Calculated properties

bixbyite In2O3 [Ia-3], Tc on In's site, charge +1, spin 3/2, on the In site with 6 O at a mean 2.18 Å, about S6 symmetry, nucleus: Tc with 6 O at 2.04 Å, part of the defect and with the most spin by DD-PBE0 on HSE06 geometries (remark: not checked against measurements) => e²qQ/h of ⁹⁹Tc -17.6 MHz
monoclinic ZrO2 [P21/c], Tc on Zr's site, charge -3, spin 1, about C1 symmetry, nucleus: Tc with 4 O at 1.98 to 2.13 Å and 2 Zr at 2.71 to 2.75 Å, part of the defect and with the most spin by DD-PBE0 on HSE06 geometries (remark: not checked against measurements; this charge is never the stable one; the ground state is unsure) => e²qQ/h of ⁹⁹Tc -26.6 MHz